At the DFT-r2SCAN level, K2Fe3S4 [Ibam] shows a net moment of 0.0 μB/atom.
At the DFT-r2SCAN level, NaInSn [R-3] shows a volume of 31 Å³/atom.
At the r2SCAN+U level, Mg5Mn2O8 [Immm] shows a density of 3.95 g/cm³ and an energy above competing phases of 26 meV/atom.
At the DFT-HSE06 level, CuNbS3 [Pnma] shows a calculated band gap of 0.9 eV.